DFT results

At the r²SCAN level, substitutional N at the O site in a-InGaZnO with In:Ga:Zn = 2:1:1 (at an O site originally bonded to Ga at 1.84 Å, Zn at 1.86 Å, In at 2.14 Å, Fermi level at the conduction band minimum, against ½N2 and ½O2) (remark: a learned potential made the glass; not checked against measurements, and a related check on crystals missed; one site in one model) shows a defect formation energy, q = -1 of 3.81 eV.
According to transition-state theory on r²SCAN+rVV10, the reaction N-H* + Ru(tmm)(CO)3 → N-Ru(CO)3(tmm·H)* (Ru(tmm)(CO)3 = tricarbonyl(trimethylenemethane)ruthenium) on amorphous Si2N2O functionalized with NH2 at 1.7/nm², OH at 3.4/nm² and NH at 3.4/nm² (1.18 nm² cell, gas at 10 Pa) (remark: this method missed its lab check on sticking probabilities; a lower path may exist; its edge-sharing tetrahedra may be unusually reactive; one patch of a glass that a learned potential made; the product can fall back, so it assumes a further step that takes 1 s; the slab has a lower form; with estimated vibrations) has a log10(net TOF / s⁻¹) at 150 °C, without competing reactions of -16.8, a log10(net TOF / s⁻¹) at 250 °C, without competing reactions of -16.3, a log10(net TOF / s⁻¹) at 350 °C, without competing reactions of -15.9 and a log10(net TOF / s⁻¹) at 450 °C, without competing reactions of -15.6.
At the r²SCAN+rVV10 level, a C atom (bonded to H, O and 2 C) of intact adsorbed iPrOH on amorphous InGaZnO4 with 6.9 OH per nm² (coverage 0.86 per nm²) (remark: one small patch, and a learned potential made the glass; the surface is metastable, as it has a lower form) shows a C–H bond length of 1.10 angstrom, a C–O bond length of 1.45 angstrom, a min. C-C bond distance of 1.51 angstrom, a largest bond length d(C–C) of 1.52 angstrom and a height h above the top non-H atom of the adsorbate-free slab of 0.5 angstrom.
At the optB88-vdW//r²SCAN+rVV10 level, a full inhibitor layer of benzotriazole (bound by benzotriazole + NH2* → C6H4N3* + NH3) on a-Si3N4 slab terminated by NH2 (4.3 nm⁻²) and NH (4.3 nm⁻²) (1.16 nm² cell, 3.4 molecules per nm²) (remark: r2SCAN+rVV10 missed its lab check on layers' densities and losses; one patch of a glass that a learned potential made; the slab has a lower form) shows an average reaction energy per molecule of -0.43 eV and a ΔEr of re-attaching the weakest-held molecule of -0.22 eV.